DFT results

Q: What does r2SCAN give for AgTeF$_6$ (space group Fm$\bar{3}$m)?
A: The ΔE$_f$ is -1.87 eV atom⁻¹.

Q: What does r2SCAN give for HfYSbO$_6$ (space group P312)?
A: The ΔE$_f$ is -2.95 eV atom⁻¹.

Q: What does LDA give for Ga4PAsSb2 (space group Pmm2)?
A: The ΔE$_f$ is -0.19 eV atom⁻¹.

Q: What does AM05 give for CoCaGeSi$_2$ (space group I4mm) (remark: doubtful: it includes the strain energy of another functional's geometry)?
A: The ΔE$_f$ is -0.52 eV atom⁻¹.

Task: estimate the PET-OMat-S (machine-learned potential) result for Al$_2$GaN$_2$Sb (space group I$\bar{4}$m2).
Answer: ΔE$_f$ -0.33 eV atom⁻¹

Task: estimate the PBEsol result for SrBa$_2$S$_3$ (space group P$\bar{3}$m1).
Answer: ΔE$_f$ -2.15 eV atom⁻¹

Task: estimate the AM05 result for Au$_2$LaRbBr$_6$ (space group R3) (remark: doubtful: it includes the strain energy of another functional's geometry).
Answer: ΔE$_f$ -1.05 eV atom⁻¹

Task: estimate the PET-MAD-S 1.6 (machine-learned potential) result for Rb2BeCdAs2 (space group P-4m2).
Answer: ΔE$_f$ -0.38 eV atom⁻¹